Computed values

According to B2GP-PLYP-D3(BJ)//ωB97X-D3(BJ), the gas-phase dissociation GaCl2(SMe) → GaCl(SMe) + Cl (remark: not checked against measurements) has a bond strength (BDE, 0 K) of 4.20 eV.